DFT results

According to r²SCAN+rVV10, trigonal Li2PaBr6 in P-31m, #162 has a net magnetisation M of the isolated layer of 1 μB per formula unit, a monolayer thickness between outermost atomic centers of 3.11 Å, a relaxation strain of the exfoliated layer of 0.2 %, a bulk interlayer spacing of 6.32 Å and a shortest interlayer contact distance d_min of 3.89 Å.